First-principles data

We ran DFT (PBEsol) on Sc4SnN2Se in P-6m2 (remark: doubtful) and found that its resistivity from phonons at 300 K (along c) is 296.1 μΩ cm.